When the gas-phase adduct of MoCl4F with HF preceding protonolysis to MoCl3F2 and HCl (doublet) is calculated with r2SCAN-D4//ωB97X-D3(BJ) (remark: not checked against measurements), the ΔH_298 with respect to the isolated reactants is -24.4 kJ/mol.
We ran PW6B95-D3(BJ)//ωB97X-D3(BJ) on the product complex of the gas-phase abstraction Ta(CH3)3Cl2 + NH2 → Ta(CH2)(CH3)2Cl2 + NH3 (doublet) (remark: not checked against measurements) and found that its ΔH_298 with respect to the isolated reactants is -81.8 kJ/mol.